DFT results

With r²SCAN + transition-state theory with r²SCAN vibrations, we obtain for an Al interstitial (Alᵢ) in trigonal Pt₂Al₃ (P3̄m1, trigonal) (remark: this method missed its lab check on diffusion in compounds) a log10(D_defect,c / cm² s⁻¹) at 300 °C of -8.3.
With RPBE + transition-state theory with r²SCAN vibrations, we obtain for Mo_Al–V_Al defect complex in monoclinic Al₈Mo₃ (C2/m, monoclinic) (β = 101°) (remark: the same calculation in r2SCAN missed its lab check on diffusion in compounds; a lower path may exist; the path runs obliquely to this direction) a log10(D_defect,c / cm² s⁻¹) at 300 °C of -21.0.
Calculations on the Nb adatom on the Al termination of DO22 Al₃Nb(110) (most stable termination, unreconstructed) with PBEsol + transition-state theory with r²SCAN vibrations (remark: the same calculation in r2SCAN missed its lab check on pure metals' adatoms; its lowest form is Nb on Al's site plus Al adatom) yield a log₁₀(D⊥ / cm² s⁻¹) of the defect at 300 °C, perpendicular to [1̄10] of -15.3, a log10 [δ_sD_s (cm³/s)] across [1̄10], 100 °C, stoichiometric compound of -56.9, a log10 [δ_sD_s (cm³/s)] across [1̄10], 300 °C, stoichiometric compound of -40.0 and a log10 [δ_sD_s (cm³/s)] across [1̄10], 400 °C, stoichiometric compound of -35.3.
Calculations on a Sc interstitial (Scᵢ) in cubic Al₂Sc (Fd3̄m, cubic) with r²SCAN + transition-state theory with r²SCAN vibrations (remark: this method missed its lab check on diffusion in compounds; its lowest form is Sc on Al's site plus Al interstitial; a lower path may exist) yield a lg D of the migrating defect, D in cm² s⁻¹, 300 °C of -8.5.
Calculations on a single vacancy at the (100) surface of face-centered cubic rhodium (unreconstructed surface) with r²SCAN + transition-state theory with r²SCAN vibrations (remark: this method missed its lab check on pure metals' adatoms; may include the magnetism of the slab's underside; uses lower magnetic states in which it wasn't relaxed) yield a log10 D of the defect itself, not weighted by its concentration, in cm²/s at 300 °C of -10.3, a log10 of the surface-layer thickness times mass-transport surface diffusivity, δD_s, in cm³/s at 100 °C of -31.2, a log10 of the surface-layer thickness times mass-transport surface diffusivity, δD_s, in cm³/s at 300 °C of -23.3 and a log10 of the surface-layer thickness times mass-transport surface diffusivity, δD_s, in cm³/s at 400 °C of -21.2.
With PBEsol + transition-state theory with r²SCAN vibrations, we obtain for the Cu vacancy on Al-terminated C2/m CuAl(11-1) (top atoms shifted to the lowest form found in the cut's own cell, cell with β = 125°) (remark: the same calculation in r2SCAN missed its lab check on pure metals' adatoms; a lower path may exist; another, rearranged cut of this plane is lower; this form of the face wouldn't be stable in equilibrium) a log₁₀(D⊥ / cm² s⁻¹) of the defect at 300 °C, perpendicular to [11̄0] of -15.9.
With PBEsol + transition-state theory with r²SCAN vibrations, we obtain for the W adatom on bcc W(310) (ideal cut) (remark: the same calculation in r2SCAN missed its lab check) a log₁₀(D⊥ / cm² s⁻¹) of the defect at 300 °C, perpendicular to [001] of -27.1, a log10 δD_s (cm³/s) at 100 °C, ⊥ [001] of -52.6, a log10 δD_s (cm³/s) at 300 °C, ⊥ [001] of -37.3 and a log10 δD_s (cm³/s) at 400 °C, ⊥ [001] of -33.1.
With PBEsol + transition-state theory with r²SCAN vibrations, we obtain for the Al vacancy on Al/Sc-terminated L12 Al3Sc(111) (ideal cut) (remark: the same calculation in r2SCAN missed its lab check on pure metals' adatoms) a log10 D of the defect itself, not weighted by its concentration, in cm²/s at 300 °C of -11.8, a common logarithm of the surface mass-transport product δD (cm³/s) in stoichiometric material at 100 °C of -39.7, a common logarithm of the surface mass-transport product δD (cm³/s) in stoichiometric material at 300 °C of -28.9 and a common logarithm of the surface mass-transport product δD (cm³/s) in stoichiometric material at 400 °C of -26.0.
Calculations on a Si interstitial (Siᵢ) in orthorhombic RhSi (Pnma, orthorhombic) with r²SCAN + transition-state theory with r²SCAN vibrations (remark: this method missed its lab check on diffusion in compounds) yield a log10 Dd ∥ b (defect diffusivity in cm²/s, T = 300 °C) of -6.9.
Calculations on a Si interstitial (Siᵢ) in orthorhombic Ni₂Si (Pnma, orthorhombic) with PBEsol + transition-state theory with r²SCAN vibrations (remark: the same calculation in r2SCAN missed its lab check on diffusion in compounds; its lowest form is Si on Ni's site plus Ni interstitial) yield a log10 Dd ∥ a (defect diffusivity in cm²/s, T = 300 °C) of -9.5.
Calculations on the Al vacancy on Al/Cu-terminated θ-CuAl2(101) (surface atoms displaced to the lowest-energy structure found in the as-cut cell) with r²SCAN + transition-state theory with r²SCAN vibrations (remark: this method missed its lab check on pure metals' adatoms; its lowest form is Al vacancy plus Al on Cu's site plus Cu on Al's site; this form of the face wouldn't be stable in equilibrium; the path runs obliquely to this direction) yield a decimal logarithm of the defect diffusivity in cm²/s for surface migration along [1̄1̄1] at 300 °C of -8.6.
Calculations on the Si vacancy on Si/Zr-terminated CrB-type ZrSi(001) (ideal cut) with PBEsol + transition-state theory with r²SCAN vibrations (remark: the same calculation in r2SCAN missed its lab check on pure metals' adatoms; may depend on the cell's size; this ideal face wouldn't be stable in equilibrium) yield a decimal logarithm of the defect diffusivity in cm²/s for surface migration along [100] at 300 °C of -13.0, a log10 of the surface-layer thickness–diffusivity product for mass transport (δD, cm^3 s^-1), 100 °C, along [100], at exact stoichiometry of -49.8, a log10 of the surface-layer thickness–diffusivity product for mass transport (δD, cm^3 s^-1), 300 °C, along [100], at exact stoichiometry of -35.6 and a log10 of the surface-layer thickness–diffusivity product for mass transport (δD, cm^3 s^-1), 400 °C, along [100], at exact stoichiometry of -31.7.
Calculations on interstitial Cu in Cu2Al3 (P-3m1) with r²SCAN + transition-state theory with r²SCAN vibrations (remark: this method missed its lab check on diffusion in compounds; a lower path may exist) yield a log10(D_defect,c / cm² s⁻¹) at 300 °C of -16.2.
Calculations on a Cu interstitial (Cuᵢ) in orthorhombic Cu₃Al (Pmmn, orthorhombic) (in the setting with a < b) with PBEsol + transition-state theory with r²SCAN vibrations (remark: the same calculation in r2SCAN missed its lab check on diffusion in compounds; the barrier is too low for transition-state theory) yield a log10 Dd ∥ a (defect diffusivity in cm²/s, T = 300 °C) of -3.2.
With RPBE + transition-state theory with r²SCAN vibrations, we obtain for the Ir-site vacancy at the Si-terminated surface of the MnP-type IrSi(011) slab (most stable termination, unreconstructed) (remark: the same calculation in r2SCAN missed its lab check on pure metals' adatoms; the perfect crystal would probably distort at 0 K; a lower path may exist; the crystal distorts easily, so it may depend on the cell) a log₁₀(D⊥ / cm² s⁻¹) of the defect at 300 °C, perpendicular to [100] of -21.7.
Calculations on a Ca interstitial (Caᵢ) in orthorhombic CaSi (Cmcm, orthorhombic) with r²SCAN + transition-state theory with r²SCAN vibrations (remark: this method missed its lab check on diffusion in compounds; uses lower magnetic states in which it wasn't relaxed) yield a log10 Dd ∥ a (defect diffusivity in cm²/s, T = 300 °C) of -8.4.